DFT results

Task: estimate the r2SCAN on HSE06 geometries result for a nearest-neighbor N(B)–B(N) pair in h-BN (at the measured lattice, charge -1, spin 1/2, about C1 symmetry, nucleus: B with 3 N at 1.46 to 1.49 Å, 4.88 Å from the atom with the most spin) (remark: this charge is never the stable one).
Answer: CQ(¹¹B) 2.99 MHz and net unpaired spin inside the atomic Voronoi polyhedron 0.036 electrons